Simulation summary

formula; symmetry; case; theory; result; measured
Mg2RuPt9; P4/mmm, tetragonal; Ir replacing Pt (site 3 of 4), 1 in 18; r2SCAN; "lattice constant a 3.902 Å; lattice constant c 11.82 Å; mean distance from the doped site to its 12 nearest neighbours 2.762 Å; change in volume per atom -0.316 %"; -
pyrochlore lanthanum zirconate; -; H replacing O (next to 4 La), 1 in 28; HSE06; "lattice constant a 10.75 Å; mean distance from the doped site to its 4 nearest neighbours 2.361 Å; change in volume per atom -0.947 %"; -
pyrochlore indium germanate; -; H replacing O (4-fold site), 1 in 28; r2SCAN; "lattice constant a 9.759 Å; mean distance from the doped site to its 4 nearest neighbours 2.121 Å; change in volume per atom 0.642 %"; -
AgZnPS4; I-4, tetragonal; -; r2SCAN; "lattice constant a 5.784 Å; lattice constant c 9.271 Å; density 3.560 g/cm³; mean distance to the nearest neighbour 2.161 Å; shortest distance between two atoms 2.051 Å"; AgZnPS4 (orthorhombic, Pna21): density 3.829 g/cm³ (calculated from X-ray cell)
TiCoGe; Pnma; -; r2SCAN; "lattice constant a 6.203 Å; lattice constant b 3.779 Å; lattice constant c 6.950 Å"; -
α-BaHfP2O8; -; As replacing P, 1 in 6; r2SCAN; "lattice constant a 8.599 Å; lattice constant b 5.358 Å; lattice constant c 7.890 Å; mean distance from the doped site to its 4 nearest neighbours 1.681 Å; change in volume per atom 1.509 %"; -
Ti3Al3Si2C4; P-3m1, trigonal; -; r2SCAN; "lattice constant a 3.061 Å; lattice constant c 17.63 Å"; -
Na2ThAg2Se4; C2/m, monoclinic; Pb replacing Na, 1 in 8; r2SCAN; "lattice constant a 15.49 Å; lattice constant b 4.245 Å; lattice constant c 7.860 Å; mean distance from the doped site to its 6 nearest neighbours 3.175 Å; change in volume per atom 0.535 %"; -
SrSnO3; Imma; Ru substituting for Sn, 1 in 6; PBEsol; "lattice constant a 5.671 Å; lattice constant b 8.009 Å; lattice constant c 5.741 Å; mean distance from the doped site to its 6 nearest neighbours 2.007 Å; change in volume per atom -1.498 %"; -
MgHg4Te5; Cm, monoclinic; Sb replacing Te (site 5 of 5), 1 in 15; r2SCAN; "lattice constant a 15.33 Å; lattice constant b 4.619 Å; lattice constant c 11.33 Å; mean distance from the doped site to its 4 nearest neighbours 2.738 Å; change in volume per atom -0.360 %"; -
Mo2Co3Si4; Imm2, orthorhombic; -; r2SCAN; "lattice constant a 3.846 Å; lattice constant b 11.59 Å; lattice constant c 5.466 Å; density 6.556 g/cm³; mean distance to the nearest neighbour 2.340 Å; shortest distance between two atoms 2.322 Å"; -
V2IrC; -; (11-20)-cut slab, about 7 Å thick (on the ordered crystal's own axes); PBEsol; "lattice constant a 4.887 Å; lattice constant b 6.699 Å; mean distance to the nearest neighbour 2.090 Å; height between the outermost atoms 5.834 Å"; -
CsAgCl3; I4/mmm; Rb substituting for Cs, 1 in 6; r2SCAN; "lattice constant a 7.238 Å; lattice constant c 10.51 Å; change in volume per atom -0.761 %"; -
Ca4Pd2N; I4/mmm, tetragonal; H replacing N, 1 in 5; r2SCAN; "lattice constant a 4.674 Å; lattice constant c 14.92 Å; mean distance from the doped site to its 6 nearest neighbours 2.491 Å; change in volume per atom -0.084 %"; -
KPbP; P6_3mc, hexagonal; -; HSE06; "lattice constant a 4.148 Å; lattice constant c 12.69 Å; density 4.871 g/cm³; mean distance to the nearest neighbour 2.879 Å; shortest distance between two atoms 2.728 Å"; -
In4Sn3O12; P1, triclinic; -; r2SCAN; "lattice constant a 6.197 Å; lattice constant b 6.252 Å; lattice constant c 6.284 Å; density 7.202 g/cm³; mean distance to the nearest neighbour 2.074 Å; mean distance from Sn to its 6 nearest neighbours 2.098 Å"; In4Sn3O12 (rhombohedral, fluorite-related, R-3): density 7.3 g/cm³ (theoretical (X-ray) density)